DFT results

## α-quartz SiO2 [P3_221], K in an interstitial position next to C at the O position (K_i–C_O), charge 0, spin 1/2, about C1 symmetry, nucleus: K with 8 O at 2.48 to 3.01 Å, part of the defect, 4.96 Å from the atom with the most spin
HSE06 hybrid DFT results
remark: the sign means little, as η is near 1
³⁹K nuclear quadrupole coupling constant (NQCC), eQV_zz/h: 4.44 MHz
ηQ: 0.97

## wurtzite GaN [P63mc], K on Ga's site, charge 0, spin 1, about Cs symmetry, nucleus: K with 5 N at 2.35 to 3.05 Å, part of the defect, 2.35 Å from the atom with the most spin
HSE06 hybrid DFT results
remark: the sign means little, as η is near 1
³⁹K nuclear quadrupole coupling constant (NQCC), eQV_zz/h: 4.80 MHz
ηQ: 0.98